When an N atom (in a molecule with no bond to the surface; bonded to 2 C and Si; accepting an H bond from O) of intact adsorbed SiMe3(NMe2) on (101) surface of α-cristobalite SiO2 with a single-silanol density of 4.9 nm⁻² (adsorbed at an areal density of 0.61/nm²) is calculated with r²SCAN+rVV10, the r(N-C) is 1.47 Å, the r(N-Si) is 1.78 Å, the accepted H-bond length (H···acceptor, O donor) is 1.56 Å and the vertical distance above the highest heavy atom of the adsorbate-free surface is 1.9 Å.
When the gas-phase reaction Ir(hfac)(chd) + NH3 → Ir(NH2)(chd) + Hhfac (chd: 1,3-cyclohexadiene, hfac: hexafluoroacetylacetonato) is calculated with ωB97M-V//PBE0-D3(BJ) (remark: not checked against measurements), the enthalpy of reaction at 298 K is 124.3 kJ/mol, the Gibbs free energy change of the reaction at 298 K and 1 bar is 110 kJ/mol, the Gibbs free energy change of the reaction at 500 K and 1 bar is 98 kJ/mol and the Gibbs free energy change of the reaction at 700 K and 1 bar is 85 kJ/mol.
We ran r2SCAN on wurtzite-type Al0.67Sc0.33N with lanthanum substituted on 16.7% of the cation sites (stress-free, Al24Sc16La8N48 SQS supercell, one configuration, monodomain) (remark: not checked against measurements) and found that its e33 is 2.02 C m⁻², its e31 is -0.70 C m⁻², its e15 is -0.48 C m⁻² and its effective e31 of a clamped film is -1.85 C m⁻².
When a regular Si-N bond near the interface of Si3N4 on Si(001) (0.5 Å into the Si from interface 1, total charge 0, reaction: Si-N + H2 → Si-H + H-N) is calculated with RPBE + transition-state theory with a kT/h prefactor (remark: one path at one site in one model; not checked against measurements), the log10(k_forward [s⁻¹]), ZPE included, at 125 °C is -4.7, the log10(k_forward [s⁻¹]), ZPE included, at 400 °C is 2.7, the log10 of the backward rate constant in s⁻¹, including ZPE correction, at 125 °C is -2.1 and the log10 of the backward rate constant in s⁻¹, including ZPE correction, at 400 °C is 4.3.
We ran ωB97M-V//r²SCAN+rVV10 on O2 adsorbate on a clean GaN(10-10) substrate (not dissociated, surface concentration 1.01E14 cm-2) (remark: not checked against measurements) and found that its energy of adsorption, negative when adsorption is favorable is -0.84 eV.
When the gas-phase reaction Zr(CH3O)(MeCp)2(CH3) → Zr(HCHO)(MeCp)2 + CH4 is calculated with PBE0-D3(BJ) (remark: the same calculation in ωB97M-V missed its lab check on main-group barriers), the enthalpy barrier at 298 K for one step is 126.2 kJ/mol and the entropy of activation at 298 K and 1 bar for a single step is -30 J/(mol K).
We ran RPBE on rescaled r²SCAN geometries on a free-standing [111] NW (diameter 0.96 nm) of AlRh (Pm-3m) (wire stoichiometry Al14Rh14, 28 atoms in the 1D unit cell) (remark: not checked against measurements) and found that its energy ΔE above the bulk crystalline phase (T = 0 K) is 0.692 eV atom⁻¹ and its surface excess energy based on nominal area at 0 K is 1.95 J/m².
When a neutral Ge atom on Si's site in Cl-passivated Si(110) (surface cell area 1.25 nm²) is calculated with rev-vdW-DF2//r²SCAN+rVV10 (remark: r2SCAN+rVV10 missed its lab check; includes the strain of a crowded layer), the ΔE_seg from layer 6 to the surface layer, negative when the atom prefers the surface layer is 0.30 eV, the ΔE_seg from layer 6 to layer 2, negative when the atom prefers layer 2 is -0.03 eV, the total-energy difference E_3rd layer − E_6th layer is 0.01 eV and the segregation energy from layer 6 to layer 4, negative if favorable is 0.00 eV.
We ran rev-vdW-DF2 on B at a subsurface interstitial site of Si-terminated tetragonal MoSi2(112) (B in its lowest-energy position at depths up to 2.15 Å, 1.2 atoms nm⁻²) and found that its largest shift in a host atom's position is 0.69 Å and its energy cost of distorting the host lattice is 1.39 eV.
We ran PBE0-D3(BJ)//ωB97X-D3(BJ) on the gas-phase dissociation AsPhCl2 → AsCl2 + Ph (remark: not checked against measurements) and found that its bond cleavage energy at 0 K is 3.02 eV.
When a Ga atom (bonded to 4 O; 3.76 Å from the defect) at interstitial H (charge -1; as H on metal; nearest metals Zn at 1.7 Å, Zn at 1.9 Å, Ga at 2.4 Å, Ga at 3.2 Å and Zn at 3.3 Å) in a-Ga-Zn-O (cation ratio Ga:Zn = 1:1) is calculated with r2SCAN (remark: not checked against measurements; a learned potential made the glass; usually not the lowest form at this charge; without the cell's charged background, about 0.2 eV higher per unit of positive charge; with the core hole its sign may differ), the initial-state Ga 1s core-level shift (CLS) from the mean Ga binding energy in the defect-free film is 0.30 eV and the initial-state Ga 1s core-level binding energy shift relative to the same atom in the defect-free structure is -0.01 eV.
When monoclinic (P21/c) ZrO2 with Y on 6.25% of the cation sites and compensating vacancies on 1.56% of the O sites (clamped to the polar phase's (111) plane at +1% biaxial strain, in its own lowest orientation, one quasi-random Zr30Y2O63 cell) is calculated with r²SCAN+rVV10, the volume per cation site is 33.88 Å3 and the mean in-plane stress (tensile positive) is -5.0 GPa.